Formula	Symmetry	Method	D(E) averaged from about 0.4 eV below to about 0.4 eV above EF [states/eV per atom]
AlAsGa2N2	No. 156	r²SCAN	0.097